DFT results

crystal & space group & case & functional & remark & result \\
\hline
tetragonal ZrAu$_{4}$ & I4/m & (001) biaxial strain, ε = -1% & MS-B86bl & - & density of states within about 0.2 eV of the Fermi level 0.371 states/eV per atom \\
tetragonal TiMo$_{4}$ & I4/m & - & PBEsol & - & density of states within about 0.2 eV of the Fermi level 0.608 states/eV per atom \\
orthorhombic Sc$_{2}$Fe$_{2}$Al & Immm & - & r²SCAN & - & volume 17.0 Å³/atom \\
InGa2AlSb4 & Ama2 & - & SevenNet-l3i5+D3(BJ) (machine-learned potential) & - & energy of formation -0.07 eV/atom \\
Sr2PbS3 & Immm & - & PBEsol & - & bulk modulus 56 GPa \\
ZrTi2N3 & I4/mmm & -2.25% uniaxial strain along [110], other dimensions held & PET-OMAD-S (machine-learned potential) & - & energy relative to the unstrained cell 9.702 meV/atom; uniaxial stress, positive in tension -14.15 GPa \\
RbCaSbBr6 & P312 & - & PBEsol & doubtful & hole mass (harmonic mean over directions) 7.198 m_e \\
Hf2TiFe4Ge4 & Immm & - & MACE-MPA-0 (machine-learned potential) & - & bulk modulus 156 GPa \\
InB2N3 & P63/m & at 3 GPa & r²SCAN & - & mean electron mass 0.28 m_e \\
rhombohedral Sn$_{2}$Ge$_{2}$Si$_{3}$ & R3m & (0001) biaxial strain, ε = +0.8% & GFN1-xTB (tight binding) & - & volume 25.8 Å³/atom \\
monoclinic Pd$_{3}$Cu$_{7}$ & C2/m & -2.4% [001] uniaxial strain & PBEsol & - & density of states within about 0.2 eV of the Fermi level 0.327 states/eV per atom; energy relative to the unstrained cell 4.911 meV/atom; uniaxial stress, positive in tension -5.286 GPa \\
Hf4TiW & Amm2 & - & PET-OMat-S (machine-learned potential) & - & volume 20.4 Å³/atom \\
tetragonal Fe$_{4}$Pd$_{3}$Ni & I4/mmm & (001) biaxial strain, ε = +1.6% & r²SCAN & - & net moment 1.75 μB/atom \\
orthorhombic Hf$_{2}$TaNiSi$_{4}$ & Pmm2 & - & HSE06 & doubtful: it includes the strain energy of another functional's geometry & energy of formation -0.38 eV/atom \\
monoclinic RuAg$_{2}$O$_{2}$F$_{4}$ & C2/m & - & r²SCAN & - & lattice constant a 9.840 Å; lattice constant b 5.717 Å; lattice constant c 5.440 Å; density 5.380 g/cm³; mean distance to the nearest neighbour 1.926 Å; β of the conventional cell 121.0 ° \\
triclinic ordered ZnSiP$_{0.5}$SbAs$_{0.5}$ & P1 & P1 ordering, 50% unlike pairs & rMS-RPBEl & - & hole mass (harmonic mean over directions) 0.181 m_e \\